Computed values

- Cu₄AuHf in F-43m: PET-OMat-S (machine-learned potential) enthalpy of formation -0.27 eV/atom
- ZnCa₂F₆ in P-3m1: r²SCAN enthalpy of formation -3.55 eV/atom
- TlY₂CsSe₄ in P-6m2: M06-SX calculated Eg^dir 3.029 eV
- Au₂BrI in P4₂cm: HSE06+D3(BJ) (remark: doubtful: it relaxed to a cell whose proportions differ from the given one's by over 8%; without LO-TO splitting) maximum zone-center phonon frequency (no LO-TO splitting) 237 1/cm
- Ag₂Ba₂SeTeH₂ in P4mm, on the lattice of Ba2Ag2SeTeF2: GGA-PBEsol (remark: without LO-TO splitting) maximum zone-center phonon frequency (no LO-TO splitting) 787 1/cm
- Al₄Pt₂Ru in R-3m, +2% uniaxial strain along [0001], other dimensions held: PET-OMAD-S (machine-learned potential) strain energy Es 4.884 meV/atom, uniaxial stress σ (positive in tension) 5.089 GPa
- Bi₂Cl₂I₃Br in P1: DFT-LDA (remark: without LO-TO splitting) maximum zone-center phonon frequency (no LO-TO splitting) 208 1/cm
- half-Heusler IrNbGe, -1.5% uniaxial strain along [111]: PET-OMat-S (machine-learned potential) strain energy Es 2.799 meV/atom, uniaxial stress σ (positive in tension) -3.331 GPa
- RbSiH₂ in C2, +1% biaxial strain in the (100) plane: r²SCAN unit-cell edge length a 11.71 Å, unit-cell parameter b 5.530 Å, unit cell dimension c 8.067 Å, density 1.959 g/cm3, average nearest-neighbour interatomic distance 1.879 Å, distance from silicon to the closest atom in its first coordination shell 1.537 Å
- AuRb₄I₂Cl in P2/m: MACE-MPA-0+D3(BJ) (machine-learned potential) (remark: without LO-TO splitting) maximum zone-center phonon frequency (no LO-TO splitting) 108 1/cm
- SnCdRb₂Cl₆ in R-3: SCAN calculated electronic band gap 2.47 eV
- Cd₄SSeTe₂ in R3m: r²SCAN atomic volume 31.0 Å3/atom